Crystal	Symmetry	Functional	Result
Be4Zn4S7Se	P3m1	PET-OMat-S (machine-learned potential)	formation energy -0.87 eV/atom
orthorhombic Ca5SSe4	Immm, orthorhombic	PET-OMat-S (machine-learned potential)	bulk modulus K 47 GPa
trigonal RbCaSbI6	P312, trigonal	DFT (PBEsol)	formation energy -1.22 eV/atom
tetragonal Na5BrI4	I4/mmm, tetragonal	PET-MAD-S 1.6 (machine-learned potential)	bulk modulus K 19 GPa